DFT results

Formula & Symmetry & System & Functional & Volume [Å³ per atom] \\
\hline
NbTaInYO8 & #3 & - & DFT-PBEsol & 12.3 \\
La2InAl2Sb & Imm2 & -2% biaxial strain in the (001) plane & PET-OMat-S (machine-learned potential) & 26.6 \\